First-principles data

## Al₂PSb in No. 156, -0.5% uniaxial strain along [11-20]
PBEsol results
remark: doubtful: the gap is so narrow that the bands may be inverted
harmonic mean of the directional hole effective masses: 0.272 m_0

## ScBiO₃ in No. 161
LDA results
remark: doubtful: it includes the strain energy of another functional's geometry
enthalpy of formation: -2.8 eV/atom